First-principles data

* TiV3B4 (space group Cm): r²SCAN formation energy per atom -0.90 eV per atom